DFT results

Compound & Symmetry & Method & Remark & Result & expt. \\
\hline
KZn2I5 & C2 & AM05 & - & enthalpy of formation -0.88 eV per atom & - \\
Ti$_2$Co$_3$Zn & R$\bar{3}$m & HSE06 & - & calculated E$_{gap}$ 0.00 eV & - \\
Ti$_2$MoGe$_2$Si$_4$ & C222 & HSE06 & - & average DOS within approximately ±0.2 eV of the Fermi level 0.210 states/eV per atom & - \\
ferroelectric LiTaO$_3$ & R3c & PBEsol & doubtful & harmonic average of the effective mass of holes over crystal directions 1.802 m0 & - \\
La$_3$GeN & Pm$\bar{3}$m & PBEsol+SOC & - & average DOS within approximately ±0.2 eV of the Fermi level 0.620 states/eV per atom & - \\
PuAs & Fm$\bar{3}$m & PBEsol+SOC & - & magnetic moment 2.26 μB/atom & saturation moment per atom 0.335 μB \\
Co$_4$InSn$_2$Sb & I4/mmm & LDA & - & min. optical phonon freq. at Γ (imag. as negative) -122.6 cm⁻¹ & - \\
C$_7$F$_9$N & Fdd2 & r²SCAN+D4 & - & calculated E$_{gap}$ 4.85 eV & - \\